layered hexagonal (held flat) Al0.67Sc0.33N with Si on 12.5% of the cation sites and compensating vacancies on 4.17% of the cation sites (stress-free, one quasi-random Al24Sc16Si6N48 cell) was studied in HSE06 on r2SCAN+rVV10 geometries (remark: not checked against measurements), where its energy relative to the wurtzite phase equals 123.7 meV per formula unit.

(Ca, Hf) co-doped layered hexagonal GaN with 16.7% Ca and 16.7% Hf on the cation sites, layers held flat (σ = 0, single SQS configuration, Ga32Ca8Hf8N48) was studied in r2SCAN (remark: not checked against measurements), where its energy relative to the wurtzite phase equals 249.3 meV per formula unit.